| formula | case | method | remark | d_Si-H (new bond, product) [Å] |
|---|---|---|---|---|
| Si(111) whose top-layer Si atoms each carry one H | etch step (*Si)SiH3 → *SiH + SiH2(g) (SiH2 leaving), surface unit cell of 1.15 nm² | r2SCAN+rVV10 | a structure isn't fully relaxed | 1.50 |